bare Ag(111) surface, ordered monolayer of the carboxylic acid C13H26O2 (R-COOH → RCOO* + ½ H2, R = dodecyl), molecules packed at 4.63 per nm², 1 to a cell by optB88-vdW on rev-vdW-DF2 geometries (remark: this kind of calculation missed its lab check; such changes were mostly too negative; noisy by about 0.05 eV) → change in work function on coating -0.61 eV
wurtzite AlN, W incorporated on the Al sublattice, isotropic average, defect density 1e20 cm-3, +1 charge state, 2 unpaired spins, electron-phonon scattering not included by HSE06 (partly with r2SCAN force constants) + T-matrix and Boltzmann transport (remark: the same calculation in r2SCAN missed its lab check on dopants that give free carriers; the defect's scattering is probably a little low; leaves out scattering by the defect's spin or reorientation) → lattice thermal conductivity at 200 K 131 W/(m K), lattice thermal conductivity at 400 K 89.2 W/(m K), lattice thermal conductivity at 600 K 66.8 W/(m K)
aqueous equilibrium [Ce(NH3)(H2O)8]³⁺ ⇌ [Ce(NH3)(OH)(H2O)6]²⁺ + H2O + H⁺ by ωB97M-V/C-PCM//B3LYP-D4 with no outer waters and a literature proton hydration energy (remark: the same calculation in ωB97M-V/SMD missed its lab check) → pKa at 25 °C 1.6
oxygen-vacancy–nitrogen complex near the interface of an amorphous Al$_2$O$_3$ film on amorphous InGaZnO$_4$, a-Al$_2$O$_3$ side of interface 2, d = 0.4 Å by HSE06 (remark: one site in one model; a metastable level; includes a wider rearrangement of the stack; an unsure charge correction; this method missed its lab check) → transition level above valence band of amorphous InGaZnO4 (+4/+3) 2.22 eV
monoclinic (P21/c) Hf0.5Zr0.5O2 with N on 3.12% of the anion sites and compensating vacancies on 1.56% of the O sites, clamped to the polar phase's (001) plane at +2% biaxial strain, in its own lowest orientation, one quasi-random Hf16Zr16O61N2 cell by LDA (remark: not checked against measurements) → calculated band gap (counting any defect levels) 3.5 eV
amorphous HfO$_2$ film surface with an areal OH density of 6.7/nm², reaction O-H* + Hf(NEtMe)4 → O-Hf(NEtMe)3* + HNEtMe (Hf(NEtMe)4 = tetrakis(ethylmethylamido)hafnium) at a full inhibitor layer of bis(dimethylamino)dimethylsilane (bound by SiMe2(NMe2)2 + H* → SiC4H12N* + C2H7N; 1.7 per nm²), less one molecule per cell,, cell footprint 1.19 nm², gas pressure set to 10 Pa by transition-state theory on HSE06-D3(BJ)//r2SCAN+rVV10 (remark: not checked against measurements; crowded by its periodic images; one patch of a glass that a learned potential made; other bonds change too; with estimated vibrations) → log10 of the net rate per site in s⁻¹, ignoring competing reactions (150 °C) 4.1, log10 of the net rate per site in s⁻¹, ignoring competing reactions (250 °C) 4.1, log10 of the net rate per site in s⁻¹, ignoring competing reactions (350 °C) 4.0
cleavage of the Si–Si bond in the Si cluster model SiH$_2$(OH)-SiF$_3$ by aqueous F⁻, associative attack at 1 molar etchant, with 3 more water molecules included explicitly by ωB97M-V/SMD//B3LYP-D4 (remark: this method missed its lab check) → electronic energy of the reactant complex relative to the separated reactants -59.8 kJ/mol, electronic energy of the first transition state relative to the separated reactants (Si-F forms) -48.3 kJ/mol, electronic energy of the first intermediate relative to the separated reactants (adduct) -79.6 kJ/mol, electronic energy of the second transition state relative to the separated reactants (Si-Si breaks) -75.2 kJ/mol, electronic energy of the second intermediate relative to the separated reactants (with the bond broken and a new group on the center) -89.1 kJ/mol, electronic energy of the third intermediate relative to the separated reactants (with the bond broken and a new group on the center) -92.3 kJ/mol
sublimation Cu2(C9H18N2)2(OtBu)2(s) → Cu2(C9H18N2)2(OtBu)2(g) (C9H18N2 has SMILES CC(C)N1[C-]=[N+](C(C)C)CC1), P21/c phase, molecular solid, 2 formula units in each primitive cell by rev-vdW-DF2 (remark: this method missed its lab check on differences between like compounds; this functional's sublimation energies depend on the pseudopotentials) → static sublimation energy (no vibrations) 183.9 kJ/mol, sublimation enthalpy at 298 K (estimated as the static energy minus 2RT) 179.0 kJ/mol, energy to separate the crystal into unrelaxed molecules 192.2 kJ/mol, energy change of a free molecule on relaxing from its shape in the crystal -8.3 kJ/mol
gaseous NbO(OH)3, name: trihydroxooxoniobium by B2GP-PLYP-D3(BJ)//ωB97X-D3(BJ) (remark: not checked against measurements) → vertical ionization energy 11.64 eV, adiabatic ionization energy 10.54 eV, adiabatic electron affinity 0.07 eV, anion vertical detachment energy 1.15 eV
the (30-32)[1-210] symmetric tilt grain boundary in hcp Os by r²SCAN → radius of the largest interstitial hole, to the nearest nucleus 2.15 Å
HBr_ads → Br_ads + H_ads on the (321) surface of molybdenum by optB88-vdW//rev-vdW-DF2 (remark: not checked against measurements) → reaction energy (each species adsorbed separately) -2.77 eV
bixbyite In$_2$O$_3$ [Ia$\bar{3}$], Mg incorporated on the In sublattice, at the 24d position, 6 × O at ⟨d⟩ = 2.19 Å, all Δμ = 0 relative to the elements by rev-vdW-DF2 with HSE06 band edges (remark: not checked against measurements) → formation energy with Fermi level in mid gap -0.49 eV, most stable charge with Fermi level in mid gap -1 e
transition state of the gas-phase silylation Mo(CH2CHCH2)Cp(CO)2 + SiH4 → Mo(SiH3)Cp(CO)2 + CH3CHCH2, reaction path with 2S+1 = 1 by ωB97X-D3(BJ) → magnitude of the imaginary frequency 726 cm-1, Mo-H distance (additional bond between the two reactants) 1.70 Å, Mo-H Mayer bond order (additional bond between the two reactants) 0.40, C-Si distance (additional bond between the two reactants) 2.62 Å, C-Si Mayer bond order (additional bond between the two reactants) 0.15, total Hirshfeld charge on the first reactant's atoms 0.09 e
amorphous Si$_3$N$_4$, surface groups: 4.3 NH$_2$/nm² + 4.3 NH/nm², reaction EtOH → OEt* + H* (by O-H scission, opening one of the surface's Si-N bonds; EtOH = ethanol), cell footprint 1.16 nm², gas pressure set to 10 Pa by transition-state theory on optB88-vdW//r2SCAN+rVV10 (remark: r2SCAN+rVV10 missed its lab check on sticking probabilities; its edge-sharing tetrahedra may be unusually reactive; one patch of a glass that a learned potential made; the product can fall back, so it assumes a further step that takes 1 s; the slab has a lower form) → log10 of the net rate per site in s⁻¹, ignoring competing reactions (150 °C) -5.2, log10 of the net rate per site in s⁻¹, ignoring competing reactions (250 °C) -4.3, log10 of the net rate per site in s⁻¹, ignoring competing reactions (350 °C) -4.8, log10 of the net rate per site in s⁻¹, ignoring competing reactions (450 °C) -5.8
gaseous Nb(NMe2)3, name: tris(dimethylamido)niobium by ωB97M-V//ωB97X-D3(BJ) (remark: not checked against measurements; a ground state's spin is unsure) → adiabatic electron affinity 0.22 eV, anion vertical detachment energy 0.98 eV
RuH$_2$(PF$_3$)$_4$(ads) on RuAl(100) with Al termination by r2SCAN+rVV10//rev-vdW-DF2 (remark: the same calculation in rev-vdW-DF2 missed its lab check on binding energies; some starts fell apart, so it may be short-lived) → harmonic free energy of adsorption at 10 Pa (200 °C) 0.68 eV, harmonic free energy of adsorption at 10 Pa (300 °C) 0.96 eV, harmonic free energy of adsorption at 10 Pa (400 °C) 1.24 eV
rutile GeO2 [P42/mnm], As on Ge's site, charge -1, atom: O with 2 Ge at 1.84 to 1.85 Å and 1 As at 2.03 Å, 2.0 Å from the defect by HSE06 ΔSCF on r2SCAN geometries (remark: such values missed their lab check) → core-level O 1s binding-energy shift (relative to the perfect crystal) -1.19 eV
gas-phase reaction Al(dmap)Cl2 → AlHCl2 + CH3N(CH3)CH2C(CH3)O, dmap: 1-dimethylamino-2-propoxide by CCSD(T)//PBE0-D3(BJ) (remark: not checked against measurements) → reaction enthalpy at 298 K 323.9 kJ/mol
pair of neutral H and Rh atoms in vacuum, ΔE = E$_{pair}$ − ΣE_atom, lowest electronic state identified by scalar-relativistic LDA (remark: not checked against measurements) → interaction energy (1.2 Å apart) -2.150 eV, interaction energy (1.3 Å apart) -3.120 eV
SiH3 adsorbed on bare C54-TiSi2(001), coverage 0.64 per nm², intact by r2SCAN+rVV10 (remark: the thin slab distorts; the surface is metastable, as it has a lower form) → deformation energy of the surface 0.33 eV, deformation energy of the adsorbate 2.58 eV, interaction energy of the deformed adsorbate and surface -5.86 eV, nonlocal dispersion term of the adsorption energy -0.21 eV, zero-point energy change on adsorption 0.06 eV, highest harmonic wavenumber of the adsorbate 2200 cm-1
hydroxylated α-cristobalite SiO$_2$(101) with 4.9 single silanols per nm², reaction O-SiH2(NHtBu)* + H2O + H2O → O-SiH2(OH)* + tBuNH2 + H2O (co-reactant's ligand exchange; following O-H* + SiH2(NHtBu)2 → O-SiH2(NHtBu)* + tBuNH2; the grafted Si is bonded to one O of the surface), 1.63 nm² supercell by RPBE//r2SCAN+rVV10 (remark: r2SCAN+rVV10 missed its lab check on barriers; a higher saddle may lie on the way; a lower path may exist) → activation barrier (from the adsorbed state) 0.81 eV, transition-state energy (relative to the separated reactants) 0.22 eV, reverse barrier (from the adsorbed products) 0.81 eV, overall barrier (largest rise from any state to a later one, desorption included) 0.81 eV
W in the Σ7 (0001) twist grain boundary of HCP Ru, solute at the most compressed Ru site of the GB, 1 atom per 1.33 nm² by r²SCAN (remark: this method missed its lab check) → segregation energy from a substitutional site in bulk Ru (negative if bound) -0.04 eV
the gas-phase reaction SeCl(NEtMe) → SeCl + NEtMe by a collision-limit estimate on PBE0-D3(BJ) (remark: not checked against measurements) → log10 of an upper bound on the high-pressure rate constant in s⁻¹ (200 °C) -5.9, log10 of an upper bound on the high-pressure rate constant in s⁻¹ (300 °C) -1.7, log10 of an upper bound on the high-pressure rate constant in s⁻¹ (400 °C) 1.3
InGaZnO$_4$ in a low-density amorphous state at 4.75 g/cm³, H atom (neighbours In at 1.74 Å (which has 4 O); nearest O at 2.83 and 2.86 Å) at interstitial H (charge -1; as H on metal; nearest metals In at 1.7 Å, In at 3.0 Å, Ga at 3.2 Å, In at 3.3 Å and Zn at 3.6 Å) by LAK on r2SCAN geometries (remark: such values missed their lab check, which had only other elements; a learned potential made the glass; usually not the lowest form at this charge) → quadrupole coupling C_Q of ²H 0.059 MHz, field-gradient asymmetry η 0.08
gas-phase dissociative electron attachment e⁻ + InMe(NEtMe) → InMe⁻ + NEtMe by ωB97M-V//ωB97X-D3(BJ) (remark: not checked against measurements) → thermochemical threshold energy at 0 K 0.92 eV
zincite (ZnO), complex formed by a missing O atom and S incorporated on the O sublattice, charge 0, atom: Zn with 2 O at 2.00 Å, 1 S at 2.27 Å and 2 Zn at 2.63 to 2.64 Å, 1.6 Å from the defect by r2SCAN ΔSCF (remark: such values missed their lab check, which had only other elements) → core-level Zn 2p binding-energy shift (relative to the perfect crystal) 0.55 eV, initial-state part of the Zn 2p shift (relative to the perfect crystal) 1.50 eV, final-state (screening) part of the Zn 2p shift (relative to the perfect crystal) -0.95 eV
SiH3F adsorbed on Si-terminated NiSi2(111) by detailed balance with unit sticking on optB88-vdW//rev-vdW-DF2 (remark: the same calculation in rev-vdW-DF2 missed its lab check on binding energies) → log10 of the desorption rate constant in s⁻¹ (200 °C) 12.2, log10 of the desorption rate constant in s⁻¹ (300 °C) 12.5, log10 of the desorption rate constant in s⁻¹ (400 °C) 12.8
an adlayer of CHC on Si-terminated IrSi(011) (axes b < a < c), 1.57 nm² cell by r2SCAN+rVV10//rev-vdW-DF2 (remark: not checked against measurements; the surface itself rearranges) → mean formation energy per adsorbate (5.1 per nm², against CH4(g) and H2(g)) 3.80 eV, mean formation energy per adsorbate (7.6 per nm², against CH4(g) and H2(g)) 3.92 eV, mean formation energy per adsorbate (12.1 per nm², against CH4(g) and H2(g)) 4.33 eV
gaseous AlMe(OAc), name: (acetato)(methyl)aluminium by ωB97M-V//ωB97X-D3(BJ) → Al 3p share of the orbital emptied by vertical ionization 39 %, Al 3s share of the orbital emptied by vertical ionization 33 %, C 2p share of the orbital emptied by vertical ionization 12 %, O 2p share of the orbital emptied by vertical ionization 4 %, share of the orbital emptied by vertical ionization that lies outside the free atoms' occupied shells 7 %, root-mean-square radius of the orbital emptied by vertical ionization 1.8 Å
polar Pca2₁ phase of Hf$_{0.5}$Zr$_{0.5}$O$_2$ with 3.12 cat.% Sr and compensating vacancies on 1.56% of O sites, zero pressure, single Zr$_{16}$Hf$_{15}$SrO$_{63}$ SQS realization, uniform (no nucleation or domain walls) switching through the tetragonal phase by HSE06 on r2SCAN+rVV10 geometries (remark: not checked against measurements) → switching barrier 50.7 meV per formula unit
Zr at the coincidence interface of Cu(111) with Ta-terminated trigonal Ta2N(0001), one solute atom per 0.72 nm², matched at 13:9 surface cells, rotated by 13.9°, Ta2N strained by -1.2% and -1.2% by GGA-PBEsol (remark: the same calculation in r2SCAN missed its lab check; an idealized interface, with no sites tried inside the Ta2N; the conductor would break within itself first) → Rice-Wang change in the work of separation per solute atom (negative if embrittling) (solute on the Cu fracture surface) 0.03 eV
amorphous In-Ga-Zn oxide (In:Ga:Zn = 2:1:1), 36 In atoms, defect-free, quenched sample 7 by r²SCAN (remark: not checked against measurements; a learned potential made the glass) → standard deviation over atoms of the initial-state In 1s shift 0.28 eV, lowest initial-state In 1s binding-energy shift (relative to their mean) -0.48 eV, highest initial-state In 1s binding-energy shift (relative to their mean) 0.50 eV